Compound; Symmetry; experiment; Theory; Formation energy from the elements [eV per atom]
LiH3F4; Cmc21; -; r2SCAN; -2.03
Eu₂Y₃P₄; No. 166; -; r2SCAN; -1.59
paraelectric hexagonal YMnO₃; -; -; r2SCAN+U; -3.02
Rb2Tl8S5; P1; -; PBEsol; -0.46
CrPt₆Ge; No. 121; -; PBE; -0.24
Ca6NiHg3; Immm; -; r2SCAN; -0.36
TaNb₂WS₈; No. 8; -; r2SCAN+rVV10; -1.13
ThCr2Si2-type HoIr₂Si₂; -; -; PBE; -1.07
AgMgPtO₄; No. 74; -; r2SCAN; -1.07
Cs₂AuI; No. 166; -; HSE06; -0.97
Ag2RuTaO6; C2/c; -; r2SCAN; -1.48
SnF₄; No. 98; SnF4 (I4/mmm): formation enthalpy -1188 kJ/mol, or -2.463 eV/atom (298.15 K); PBE; -2.32
Cu₃PtTe₂I₃; No. 164; -; r2SCAN+rVV10; -0.24
ThMnCuSi2; P42/mmc; -; r2SCAN; -0.61
monoclinic Li₃InCl₆; No. 12; -; PBEsol; -1.58
CrVTeBr₃; No. 25; -; r2SCAN+U+rVV10; -0.80